Simulation summary

bilayer H-WTe₂ with 3R-type AbA BcB stacking (bottom-up stacking notation, uppercase anions) was studied in HSE06 on r²SCAN+rVV10 geometries (remark: not checked against measurements), where its calculated band gap equals 1.42 eV. An In atom (bonded to 4 O; to 5 O without the defect; 2.50 Å from the defect) at an O vacancy (charge +2; the missing O was bonded to 3 In; nearest metals In at 1.8 Å, In at 2.4 Å, In at 2.5 Å, In at 3.2 Å and In at 3.3 Å) in non-crystalline In–Ga–Zn oxide with [In]:[Ga]:[Zn] = 10:1:1 was studied in r²SCAN (remark: such values missed their lab check, which had only other elements; a learned potential made the glass), where its indium-115 quadrupolar coupling C_Q equals -314 MHz and its electric field gradient asymmetry parameter equals 0.54. Within r²SCAN+rVV10, the polar Pca2₁ phase of ZrO₂ with 6.25 cat.% Sn (lattice-matched to the polar phase's (111) plane under -2% biaxial strain, own minimum-energy orientation, cation disorder from a single Zr₃₀Sn₂O₆₄ SQS) is found to have an ECN(Sn) of 6.7, a d_mean(Sn), bond length of 2.111 Å, an ECN(Zr) of 6.8, a d_mean(Zr), bond length of 2.133 Å, an ECN(O) of 3.4 and a d_mean(O), bond length of 2.130 Å. the cleavage of the Si–Si bond in the Si cluster model SiH₂(SiH₃)-SiH₃ by aqueous OH⁻ (associative pathway, 2 additional explicit waters, etchant concentration 1 mol/L) was studied in r²SCAN-D4/SMD//B3LYP-D4 (remark: this method missed its lab check), where its ΔG_RC relative to isolated reactants (T = 25 °C) equals 30.1 kJ mol⁻¹, its ΔG_TS1 relative to the sum of the isolated reactants (Si–O bond making, T = 25 °C) equals 38.2 kJ mol⁻¹, its Gibbs free energy at 25 °C of adduct intermediate Int1 referenced to the infinitely separated reactants equals 24.3 kJ mol⁻¹, its ΔG‡ of TS2 (Si–Si scission, 25 °C) measured from the separated reactants equals 41.1 kJ mol⁻¹, its relative free energy of the bond-cleaved second intermediate bearing a new group on its center (25 °C, sum of isolated reactants set to zero) equals 26.8 kJ mol⁻¹ and its Gibbs free energy of TS3 (H transfer) relative to the separated reactants at 25 °C equals 20.0 kJ mol⁻¹. The band of the rock of CH3 bonded to Mo and Si (mixed with the rock of CH3 bonded to Si; the highest in wavenumber of 3 such; one mode per cell) at the reacting site after the step SiMe3(NMe2) → SiMe3* + NMe2* on pristine Mo(110) (1.1 nm² surface cell) was studied in PBEsol (remark: such values missed their lab check in r2SCAN+rVV10; the product may have lower forms), where its vibrational frequency in the harmonic approximation equals 828 1/cm. Within B3LYP-D4/C-PCM with no outer waters, the aqueous [Ce(C₂HO₄)(H₂O)₈]³⁺ ion (capped square antiprismatic, singlet, ligand bound by 1 carboxyl O, protonated at carboxyl O; ligand, in any protonation state: oxalate) is found to have a bond length r(Ce–O) to the ligand's carboxyl group of 2.187 Å, a minimum Ce–O(H2O) bond distance of 2.440 Å and a length of the longest cerium–water bond of 2.526 Å. Within r²SCAN, a Si dangling bond (backed by three O) with added S near the interface of SiO2 on Si0.75Ge0.25(110) strained to Si (distance from interface 2 into the amorphous SiO₂: 4.3 Å) (remark: one site in one model; a lower structure may be missing; the same calculation in HSE06 missed its lab check) is found to have a (0/-1) charge transition level above the VBM of Si₀.₇₅Ge₀.₂₅ of 0.05 eV. Within HSE06 ΔSCF on r²SCAN+rVV10 geometries, a Cl atom (in Cl2Si; bonded to Si; one of 2 alike) of reacted SiCl2 (turned into Cl3Si (with Cl from the slab, on Si)) on Si(100)-(2×1), with one Cl on each dimer atom (coverage 0.85 per nm²) (remark: not checked against measurements; other products may be lower) is found to have a Cl 2p3/2 BE shift (reference: Cl attached to Si in SiCl₂ vapor) of -1.03 eV. the SiCl₂F₂ adsorbate on the Si/Ti-terminated Ti₅Si₃(0001) facet was studied in rev-vdW-DF2 (remark: the program warned about an electronic state), where its d(Si_ads–Ti_surf), shortest equals 2.68 Å, its d(F_ads–Ti_surf), shortest equals 2.08 Å, its d(Cl_ads–Ti_surf), shortest equals 2.36 Å, its longest intra-adsorbate F-Si bond length equals 1.75 Å and its longest intra-adsorbate Si-Cl bond length equals 2.54 Å. Within rev-vdW-DF2, an ordered monolayer of the sulfonic acid C10H5F17O3S (R-SO3H → RSO3* + ½ H2, R = 1H,1H,2H,2H-perfluorodecyl) on clean platinum (111) surface (packing density 2.5 molecules/nm², 1 per supercell) (remark: not checked against measurements) is found to have a ΔE_rxn per molecule (vs uncoated surface + gas, negative if favourable) of -1.01 eV, a monolayer formation energy per unit area from the uncoated surface and the gas (negative if favourable) of -2.5 eV/nm² and a work function of the unfunctionalized surface of 5.99 eV. a-In-Ga-Zn-O (In:Ga:Zn = 5:1:6) containing an H_i defect (mean value from 7 sites, O(hydroxyl) cation environment 1 × In + 2 × Zn) was studied in HSE06 (remark: a learned potential made the glass; not checked against measurements), where its minimum single-hop proton migration barrier to another O, q = +1 equals 0.69 eV. A Si atom (bonded to 2 O at 1.64 to 1.66 Å, 1 C at 2.00 Å and 1 Si at 2.53 Å; 1.4 Å from the defect's centre; 1.3 Å into the amorphous SiO2 from the interface at the C face (000-1) of 4H-SiC) at an O vacancy (charge 0; 1.5 Å into the amorphous SiO2 from the interface at the C face (000-1) of 4H-SiC) in a stack of nitrided SiO2 on the polar faces of 4H-SiC was studied in PBEsol ΔSCF on HSE06 geometries (remark: atoms' shifts narrowly missed their lab check; one small model of the interface; the frozen core made Si's shifts 12% too large in test molecules), where its Si 2p core-level shift relative to the same atom in the defect-free structure equals -0.64 eV, its initial-state component of the Si 2p CLS vs. the same atom in the defect-free cell equals -0.13 eV and its final-state relaxation contribution to the Si 2p BE shift vs. the same atom with no defect equals -0.51 eV. A Ca-on-Al substitution complexed with a H interstitial in alpha-alumina (charge 0, atom: O with 1 H at 0.98 Å, 3 Al at 1.91 to 2.14 Å and 1 Ca at 2.37 Å, 1.0 Å from the defect) was studied in r²SCAN, where its ground-state Bader charge of O equals -1.54 e and its Bader charge difference Δq of O (defective minus pristine crystal) equals 0.13 e. Within r²SCAN+rVV10//rev-vdW-DF2, the reaction AlH3(N(CH3)3)* → AlH3* + N(CH3)3* on Al/Sc-terminated Al3Sc(111) precovered with 3.0 (Cp) per nm² (2.03 nm² cell) (remark: the same calculation in rev-vdW-DF2 missed its lab check on clean surfaces' barriers; the surface itself rearranges; may include a further rebuilding of the surface; no saddle was found on the path) is found to have an activation energy along the proposed path, from the adsorbed reactant of 0.68 eV. Within rev-vdW-DF2, Rh-substituted Nb(110) (one host atom replaced in the top layer) (remark: this method missed its lab check on pure metals) is found to have a substitution energy of Rh for Nb relative to bulk Rh and bulk Nb of -1.17 eV and a ΔE_seg (this site minus the equivalent site at 4.6 Å depth) of 0.18 eV. A Cr-on-Sn substitution in rutile tin dioxide (net magnetization 2 μB (q = 0), 3 μB (q = -1)) was studied in HSE06, where its generalised configuration coordinate offset ΔQ between the 0 and -1 charge states equals 1.07 amu^½ Å and its max. atomic displacement, 0/-1 equals 0.09 Å. Within RPBE on r²SCAN geometries, the recoil ejection of H from the surface of reconstructed amorphous SiO₂ with free OH, plus 5.5 HF per nm² (kick along the outward normal to the H atom and not to its ligands, which has 1 H-F bond to the surface or its ligands and lies 2.42 Å below the highest atom, 1.45 nm² cell at 0 K) (remark: not checked against measurements; a learned potential made the glass) is found to have a vertical dissociation energy for removing a neutral hydrogen atom at fixed geometry of 5.64 eV. the reaction Al(C2H5)* → Al* + C2H5* on Al/Cu-terminated θ-CuAl2(101) was studied in harmonic transition-state theory on optB88-vdW//rev-vdW-DF2 (remark: the same calculation in rev-vdW-DF2 missed its lab check on barriers), where its log₁₀ of the forward rate constant k_f (s⁻¹) at 200 °C equals 4.1, its log₁₀ of the forward rate constant k_f (s⁻¹) at 300 °C equals 5.5, its log₁₀ of the forward rate constant k_f (s⁻¹) at 400 °C equals 6.5 and its log10(k_rev/s⁻¹) at 300 °C, per site at unit coverages equals 6.4. Within HISS, a near-interfacial V_Ge center in an Al₂O₃-on-Ge(001) stack (3.3 Å deep on the Ge side of interface 1, upper Ge(001)/Al₂O₃, 4-fold Ge-bonded site, Fermi level at the valence-band maximum of Ge, relative to Ge) (remark: one site in one model; its rebonding leaves an atom further out short of a bond; not converged with the cell's size; not checked against measurements) is found to have a formation energy (q = +1) of 2.40 eV. The etch step (*As)2(*AsBr)InBr → the surface without it + InBr(g) (InBr leaving; once the site has reacted with 1 Br2) on clean In₀.₅Ga₀.₅As(110) (1.46 nm² supercell) was studied in RPBE//r²SCAN+rVV10 (remark: not checked against measurements; it's only for a move to another site; the alloy is an ordered stand-in; the saddle may be that of another motion), where its E_a equals 1.75 eV, its barrier for the reverse step, starting from the adsorbed products equals 0.91 eV and its overall energy barrier, desorption included (largest energy rise from any state to any later state) equals 1.75 eV. Within r²SCAN ΔSCF, an Al-on-La substitution complexed with a Zr-on-La substitution in hexagonal lanthanum oxide (charge +1, atom: Zr with 6 O at 2.11 to 2.22 Å, part of the defect) (remark: such values missed their lab check, which had only other elements) is found to have a ΔE_B(Zr 3d) relative to Zr_La (q = +1) of 0.00 eV, an initial-state term of ΔE_B(Zr 3d) (reference: Zr on the La site, defect charge +1) of -0.10 eV and a final-state screening term in ΔE_B(Zr 3d) relative to Zr_La(q = +1) of 0.10 eV. interstitial H near the interface of amorphous HfO2 on monolayer WS2 (5.6 Å into the amorphous HfO2 from interface 2, bonded to 1 O at charge +1, bonded to 3 Hf at charge -1) was studied in HISS (remark: one site in one model; the H stays a proton, with its electrons on the stack's own atoms; its depth differs with its charge; the same calculation in HSE06 missed its lab check), where its U_eff (q = 0) equals -4.07 eV. Nb on Hf's site next to interstitial N in monoclinic HfO2 (P21/c) (charge -1, spin 1/2, about C1 symmetry, nucleus: Hf with 7 O at 2.05 to 2.24 Å, 4.09 Å from the atom with the most spin) was studied in HSE06 (remark: hardly checked against measurements for such a metal; this charge is never the stable one; the isotropic part lacks core polarization), where its ¹⁷⁷Hf HFC principal value A_ii (lowest in magnitude) equals 5.19 MHz, its ¹⁷⁷Hf HFC principal value A_ii (second largest in magnitude) equals 5.22 MHz and its largest-magnitude principal value of the ¹⁷⁷Hf hyperfine tensor equals 6.81 MHz. A P-on-Y substitution in rhombohedral yttrium oxyfluoride (#166) was studied in r²SCAN, where its shortest P–O separation, defect charge -2 equals 1.74 Å and its P displacement from the ideal lattice site, charge state -2 equals 1.00 Å.